DFT results

compound; space group; system; functional; remark; conduction-band effective mass [m0]
Al6AsP5; Cm; +2% uniaxial strain along [001]; GGA-PBEsol; -; 0.32
ZrS2I2; No. 2; -; rev-vdW-DF2; doubtful; 1.75